{"compound": "ZrPtNi4", "space_group": "F-43m", "method": "SevenNet-l3i5 (machine-learned potential)", "volume per atom [Å³ per atom]": 13.1}
{"compound": "Sr2AgGa", "space_group": "P2_1/m", "system": "Na_Sr defect (next to 4 Ag and 3 Ga), 1 out of 16", "method": "optB88-vdW", "remark": "doubtful: it includes the strain energy of another functional's geometry", "substitution energy E_sub [eV]": 0.67}
{"compound": "PdPtSi2", "space_group": "Pmn2_1", "method": "HSE06 hybrid DFT", "ΔEf [eV per atom]": -0.74}
{"compound": "IrCo", "space_group": "I41/amd", "method": "GGA-PBEsol", "unit cell dimension a [angstrom]": 3.618, "c lattice constant [angstrom]": 7.414}
{"compound": "YCuSi", "space_group": "Pmmm", "system": "Ge_Si defect, 1 out of 8", "method": "r²SCAN+D3(BJ)", "density of states within about 0.4 eV of the Fermi energy [states/eV per atom]": 0.438}
{"compound": "Bi2O2Te", "space_group": "I4/mmm", "system": "Cl_O defect, 1 out of 10", "method": "r2SCAN meta-GGA", "unit cell dimension a [angstrom]": 4.094, "c lattice constant [angstrom]": 13.00, "average nearest-neighbor distance at the 4-coordinate dopant site [angstrom]": 2.856, "ΔV_atom/V_atom [%]": 7.050}
{"compound": "LaPd2GeSb", "space_group": "P4/nmm", "system": "(110) surface, 4.5 Å film", "method": "mBEEF", "work function [eV]": 4.33}
{"compound": "4H-ZnS", "system": "Ru_Zn defect (site 2 of 2), 1 out of 16", "method": "r²SCAN+rVV10", "net spin magnetic moment per cell [Bohr magnetons]": 2, "maximum site-projected spin moment [Bohr magnetons]": 1.303}
{"compound": "Zr2PdS6", "space_group": "P-1", "method": "MS1", "remark": "doubtful: it includes the strain energy of another functional's geometry", "ΔEf [eV per atom]": -1.08}
{"compound": "PuSbTe", "space_group": "P4/nmm", "system": "(100)-oriented surface, 6.4-Å-thick slab", "method": "GGA-PBEsol", "avg. NN distance rNN [angstrom]": 3.037, "separation of the film's two opposite outermost atomic planes [angstrom]": 4.347, "closest atom–atom distance [angstrom]": 2.995}
{"compound": "Pt5PdSe12", "space_group": "C2/m", "system": "As substituting for Se (site 4 of 4), 1 in 24", "method": "r²SCAN+D3(BJ)", "density of states within about 0.4 eV of the Fermi energy [states/eV per atom]": 0.178}
{"compound": "Li2NiO2", "space_group": "P-3m1", "system": "(0001) surface, 4.9 Å film", "method": "HSE12s", "calculated bandgap [eV]": 3.46}
{"compound": "CaIrInGa2Al", "space_group": "Pmma", "system": "Sr substituting for Ca, 1 in 4", "method": "HSE06 hybrid DFT", "remark": "doubtful: it includes the strain energy of another functional's geometry", "substitution energy E_sub [eV]": 0.15}
{"compound": "Be17Hf2", "space_group": "R-3m", "system": "Ta_Hf defect, 1 out of 4", "method": "WC", "density of states within about 0.4 eV of the Fermi energy [states/eV per atom]": 0.159}
{"compound": "HfZrGe2O8", "space_group": "Pm", "method": "r2SCAN meta-GGA", "calculated widest band gap in the vicinity of the Fermi level [eV]": 2.717, "calculated gap between the highest occupied and lowest unoccupied levels [eV]": 2.717}
{"compound": "LaAl", "space_group": "Cmcm", "system": "Sn_Al defect (10-fold site), 1 out of 16", "method": "HISS", "density of states within about 0.4 eV of the Fermi energy [states/eV per atom]": 0.492}